Simulation summary

Ni2GaAl2 [I4mm] by phonons alone in r2SCAN, at 300 K → conduction-electron mean free path at 300 K calculated with r2SCAN plus any correction for spin-orbit interaction 10.9 nm, intrinsic (phonon-limited) resistivity ρ at 300 K 12.95 micro-ohm cm
HgIn2Te2 [P2_1/m] by the Boltzmann equation for a metal (on r2SCAN's electron-phonon coupling, with PBEsol's spin-orbit correction) → conduction-electron mean free path at 300 K calculated with r2SCAN plus any correction for spin-orbit interaction 3.5 nm, intrinsic (phonon-limited) resistivity ρ at 300 K 72.28 micro-ohm cm, r2SCAN square-wire resistivity ρ (w = 8 nm, T = 300 K, any SOC correction included) 84.6 micro-ohm cm, electron Drude lifetime τD at T = 300 K from r2SCAN, with spin–orbit correction if any 4.1 fs, r2SCAN electrical resistivity anisotropy ratio (max/min, including any SOC correction) 1.24, phonon-limited resistivity at 300 K along the most conductive direction (r2SCAN, with any spin-orbit correction) 63.97 micro-ohm cm
RbZn2Sb2 [P-3m1] by the Boltzmann equation for a metal (on r2SCAN's electron-phonon coupling, with PBEsol's spin-orbit correction) → conduction-electron mean free path at 300 K calculated with r2SCAN plus any correction for spin-orbit interaction 4.9 nm, phonon-limited electrical resistivity at 300 K (r2SCAN, including any spin-orbit correction) 63.02 micro-ohm cm, r2SCAN square-wire resistivity ρ (w = 8 nm, T = 300 K, any SOC correction included) 56.7 micro-ohm cm, electron Drude lifetime τD at T = 300 K from r2SCAN, with spin–orbit correction if any 8.5 fs, electrical resistivity anisotropy ratio (max/min) 57.94, ρph(300 K) along the most conductive axis 42.38 micro-ohm cm
Ni2AlSi3 [R3m] by phonons alone in r2SCAN, at 300 K → conduction-electron mean free path at 300 K calculated with r2SCAN plus any correction for spin-orbit interaction 28.8 nm, intrinsic (phonon-limited) resistivity ρ at 300 K 5.60 micro-ohm cm
Be12BC5 [P4/mmm] by phonons alone in r2SCAN, at 300 K → conduction-electron mean free path at 300 K calculated with r2SCAN plus any correction for spin-orbit interaction 11.4 nm, intrinsic (phonon-limited) resistivity ρ at 300 K 35.04 micro-ohm cm
ScBeSi [P4/nmm] by phonons alone in r2SCAN, at 300 K → conduction-electron mean free path at 300 K calculated with r2SCAN plus any correction for spin-orbit interaction 4.3 nm, intrinsic (phonon-limited) resistivity ρ at 300 K 32.49 micro-ohm cm
NbZn2Ga [Cmcm] by phonons alone in r2SCAN, at 300 K → conduction-electron mean free path at 300 K calculated with r2SCAN plus any correction for spin-orbit interaction 13.1 nm, intrinsic (phonon-limited) resistivity ρ at 300 K 27.11 micro-ohm cm
Ca7YPd8 [Pmm2] by phonons alone in r2SCAN, at 300 K → conduction-electron mean free path at 300 K calculated with r2SCAN plus any correction for spin-orbit interaction 27.6 nm, phonon-limited electrical resistivity at 300 K (r2SCAN, including any spin-orbit correction) 13.64 micro-ohm cm